Simulation summary

At the GGA-PBEsol level, AgYSSe (1 0 0) (P21) (12.5 Å thick film) shows a surface energy per unit area of 0.50 J m-2.
According to MACE-MPA-0 (machine-learned potential), the (0 0 1) surface plane of TiAs (titanium arsenide) (P213) (10.0 Å thick film) has a surface energy per unit area of 1.12 J m-2.
At the PET-OMat-S (machine-learned potential) level, intermetallic PtNi5 (10-10) (P-3m1) (8.9 Å thick film) shows a surface energy per unit area of 2.02 J m-2.
According to PET-MAD-S 1.6 (machine-learned potential), Zn2HgSSe2 (0 1 0) (Cm) (8.0 Å thick film) has a surface energy per unit area of 0.34 J m-2.